When the (100) tetragonal CoPt8 surface (I4/mmm) (4.1 Å film) is calculated with PBEsol, the mean distance to the nearest neighbour is 2.619 Å, the distance between the film's outermost nuclei is 2.590 Å and the shortest distance between two atoms is 2.574 Å.
When the (110) cubic HoCu2In surface (Fm-3m) (9.2 Å film) is calculated with PBEsol, the mean distance to the nearest neighbour is 2.731 Å, the distance between the film's outermost nuclei is 7.811 Å and the shortest distance between two atoms is 2.701 Å.
When the (10-10) hexagonal MgAl2B6 surface (P6/mmm) (9.1 Å film) is calculated with r2SCAN, the mean distance to the nearest neighbour is 1.926 Å, the distance between the film's outermost nuclei is 7.771 Å and the shortest distance between two atoms is 1.664 Å.
We ran PBEsol on a (10-10) film of ZrAuIn (about 12 Å thick (on the ordered crystal's own axes), with Ag for the outermost Au) and found that its mean distance to the nearest neighbour is 2.762 Å, its height between the outermost atoms is 10.63 Å and its distance from a replaced site to the nearest atom of the rest of the film is 2.719 Å.